First-principles data

| compound | symmetry | method | lattice constant a [Å] | lattice constant c [Å] | density [g/cm³] | mean distance to the nearest neighbour [Å] |
|---|---|---|---|---|---|---|
| TiTaV2O6 | R3 | r2SCAN | 5.137 | 14.26 | 6.522 | 2.002 |